Calculated properties

crystal	space group	system	theory	remark	result
baddeleyite-type HfO2	-	P atom occupying an O lattice site, O site with 3 Hf ligands, mean bond length 2.08 Å, net spin moment 1 μB when the charge is 0 and 0 μB when it is -1	HSE06	one charge is never the lowest (negative U); such values missed their lab check	structural relaxation energy of the q = 0 state from the atomic positions of the q = -1 state 0.93 eV; Huang-Rhys parameter for charge state 0, from the relaxed geometry of charge state -1 23; accepting-mode phonon energy ħΩ for charge state 0, along the 0/-1 configuration coordinate 33 meV; structural relaxation energy of the q = -1 state from the atomic positions of the q = 0 state 0.97 eV; Huang-Rhys parameter for charge state -1, from the relaxed geometry of charge state 0 23; accepting-mode phonon energy ħΩ for charge state -1, along the 0/-1 configuration coordinate 35 meV
indium gallium zinc oxide InGaZnO4	#10	Se atom occupying an O lattice site, cation-ordered structure, O site coordinated by 2 Ga + 2 Zn, average distance 2.03 Å, total magnetic moment 1 μB for q = +1 and 0 μB for q = 0, metastable configuration for q = 0	r2SCAN	one charge is never the lowest (negative U); such values missed their lab check	structural relaxation energy of the q = +1 state from the atomic positions of the q = 0 state 0.55 eV; Huang-Rhys parameter for charge state +1, from the relaxed geometry of charge state 0 16; accepting-mode phonon energy ħΩ for charge state +1, along the +1/0 configuration coordinate 24 meV; structural relaxation energy of the q = 0 state from the atomic positions of the q = +1 state 0.62 eV; Huang-Rhys parameter for charge state 0, from the relaxed geometry of charge state +1 18; accepting-mode phonon energy ħΩ for charge state 0, along the +1/0 configuration coordinate 26 meV
monoclinic Ga2O3	-	native Ga interstitial, net magnetization 1 μB (q = +2), 0 μB (q = +1)	HISS	one charge is never the lowest (negative U); such values missed their lab check	structural relaxation energy of the q = +2 state from the atomic positions of the q = +1 state 1.51 eV; Huang-Rhys parameter for charge state +2, from the relaxed geometry of charge state +1 40; accepting-mode phonon energy ħΩ for charge state +2, along the +2/+1 configuration coordinate 33 meV; structural relaxation energy of the q = +1 state from the atomic positions of the q = +2 state 1.25 eV; Huang-Rhys parameter for charge state +1, from the relaxed geometry of charge state +2 31; accepting-mode phonon energy ħΩ for charge state +1, along the +2/+1 configuration coordinate 36 meV
c-Si	-	H–Sn defect pair (H_i–Sn_Si), net magnetization 1 μB (q = 0), 0 μB (q = -1)	DD-r2SCAN	one charge is never the lowest (negative U); such values missed their lab check	structural relaxation energy of the q = 0 state from the atomic positions of the q = -1 state 0.10 eV; Huang-Rhys parameter for charge state 0, from the relaxed geometry of charge state -1 5.4; accepting-mode phonon energy ħΩ for charge state 0, along the 0/-1 configuration coordinate 18 meV; structural relaxation energy of the q = -1 state from the atomic positions of the q = 0 state 0.11 eV; Huang-Rhys parameter for charge state -1, from the relaxed geometry of charge state 0 5.6; accepting-mode phonon energy ħΩ for charge state -1, along the 0/-1 configuration coordinate 19 meV
β-Si3N4	-	Re atom occupying a Si lattice site, overall spin moment 1 μB when the defect charge is -4, 2 μB when it is -5, metastable arrangement when it is -4	r2SCAN	one charge is never the lowest (negative U); a lower electronic state was found; an unsure charge correction; such values missed their lab check	structural relaxation energy of the q = -4 state from the atomic positions of the q = -5 state 0.60 eV; Huang-Rhys parameter for charge state -4, from the relaxed geometry of charge state -5 13; accepting-mode phonon energy ħΩ for charge state -4, along the -4/-5 configuration coordinate 34 meV; structural relaxation energy of the q = -5 state from the atomic positions of the q = -4 state 0.65 eV; Huang-Rhys parameter for charge state -5, from the relaxed geometry of charge state -4 13; accepting-mode phonon energy ħΩ for charge state -5, along the -4/-5 configuration coordinate 39 meV
4H-SiC	-	Cl atom occupying a C lattice site, h configuration on the C sublattice, M(q = +1) = 0 μ_B, M(q = 0) = 1 μ_B	HSE06	the spin is unsure; a lower electronic state was found; such values missed their lab check	structural relaxation energy of the q = +1 state from the atomic positions of the q = 0 state 0.70 eV; Huang-Rhys parameter for charge state +1, from the relaxed geometry of charge state 0 13; accepting-mode phonon energy ħΩ for charge state +1, along the +1/0 configuration coordinate 51 meV; structural relaxation energy of the q = 0 state from the atomic positions of the q = +1 state 0.55 eV; Huang-Rhys parameter for charge state 0, from the relaxed geometry of charge state +1 10; accepting-mode phonon energy ħΩ for charge state 0, along the +1/0 configuration coordinate 47 meV
wurtzite GaN	P63mc	Sc on Ga's site next to a vacancy of N, net spin 1 μB at charge 0 and 2 μB at charge -1	r2SCAN	the spin is unsure; one charge would lose its carrier to a band; such values missed their lab check	structural relaxation energy of the q = 0 state from the atomic positions of the q = -1 state 0.58 eV; Huang-Rhys parameter for charge state 0, from the relaxed geometry of charge state -1 17; accepting-mode phonon energy ħΩ for charge state 0, along the 0/-1 configuration coordinate 28 meV; structural relaxation energy of the q = -1 state from the atomic positions of the q = 0 state 0.57 eV; Huang-Rhys parameter for charge state -1, from the relaxed geometry of charge state 0 16; accepting-mode phonon energy ħΩ for charge state -1, along the 0/-1 configuration coordinate 29 meV
diamond-cubic Ge	-	Ir on a lattice site, net magnetization 0 μB (q = +1), 1 μB (q = 0)	HISS	such values missed their lab check	structural relaxation energy of the q = +1 state from the atomic positions of the q = 0 state 0.14 eV; Huang-Rhys parameter for charge state +1, from the relaxed geometry of charge state 0 12; accepting-mode phonon energy ħΩ for charge state +1, along the +1/0 configuration coordinate 12 meV; structural relaxation energy of the q = 0 state from the atomic positions of the q = +1 state 0.12 eV; Huang-Rhys parameter for charge state 0, from the relaxed geometry of charge state +1 10; accepting-mode phonon energy ħΩ for charge state 0, along the +1/0 configuration coordinate 12 meV
alpha-quartz SiO2	P3221	Cu on Si's site, net spin 4 μB at charge +1 and 3 μB at charge 0	HISS	the same atoms are lower as another defect; a lower electronic state was found; such values missed their lab check	structural relaxation energy of the q = +1 state from the atomic positions of the q = 0 state 1.55 eV; Huang-Rhys parameter for charge state +1, from the relaxed geometry of charge state 0 50; accepting-mode phonon energy ħΩ for charge state +1, along the +1/0 configuration coordinate 26 meV; structural relaxation energy of the q = 0 state from the atomic positions of the q = +1 state 1.02 eV; Huang-Rhys parameter for charge state 0, from the relaxed geometry of charge state +1 30; accepting-mode phonon energy ħΩ for charge state 0, along the +1/0 configuration coordinate 25 meV
ordered Hf0.5Zr0.5O2	#7	Y atom occupying a Hf lattice site, overall spin moment 2 μB when the defect charge is +1, 1 μB when it is 0, metastable arrangement when it is 0	HISS	the same atoms are lower as another defect; such values missed their lab check	structural relaxation energy of the q = +1 state from the atomic positions of the q = 0 state 1.27 eV; Huang-Rhys parameter for charge state +1, from the relaxed geometry of charge state 0 39; accepting-mode phonon energy ħΩ for charge state +1, along the +1/0 configuration coordinate 28 meV; structural relaxation energy of the q = 0 state from the atomic positions of the q = +1 state 1.43 eV; Huang-Rhys parameter for charge state 0, from the relaxed geometry of charge state +1 42; accepting-mode phonon energy ħΩ for charge state 0, along the +1/0 configuration coordinate 30 meV
A-La2O3	-	Mn atom occupying a La lattice site, net magnetization 1 μB (q = +3), 2 μB (q = +2)	r2SCAN	the spin is unsure; may be a broken-symmetry spin state; one charge would lose its carrier to a band; from an extrapolated curve; such values missed their lab check	structural relaxation energy of the q = +3 state from the atomic positions of the q = +2 state 0.48 eV; Huang-Rhys parameter for charge state +3, from the relaxed geometry of charge state +2 16
α-Al2O3	#167	Cr atom occupying an Al lattice site, net magnetization 4 μB (q = -1), 5 μB (q = -2)	HSE06	such values missed their lab check	structural relaxation energy of the q = -1 state from the atomic positions of the q = -2 state 1.84 eV; Huang-Rhys parameter for charge state -1, from the relaxed geometry of charge state -2 42; accepting-mode phonon energy ħΩ for charge state -1, along the -1/-2 configuration coordinate 38 meV; accepting-mode phonon energy ħΩ for charge state -2, along the -1/-2 configuration coordinate 30 meV; photoluminescence linewidth at 0 K for recombination of a valence-band hole with the defect in charge state -2 0.65 eV
zinc-blende Si0.5Ge0.5	#216	Se atom occupying a Si lattice site, chemically ordered alloy, total spin moment of 0 μ_B in the +2 charge state and 1 μ_B in the +1 charge state	HISS	such values missed their lab check	structural relaxation energy of the q = +2 state from the atomic positions of the q = +1 state 0.03 eV; Huang-Rhys parameter for charge state +2, from the relaxed geometry of charge state +1 1.2; accepting-mode phonon energy ħΩ for charge state +2, along the +2/+1 configuration coordinate 28 meV; structural relaxation energy of the q = +1 state from the atomic positions of the q = +2 state 0.03 eV; Huang-Rhys parameter for charge state +1, from the relaxed geometry of charge state +2 1.2; accepting-mode phonon energy ħΩ for charge state +1, along the +2/+1 configuration coordinate 28 meV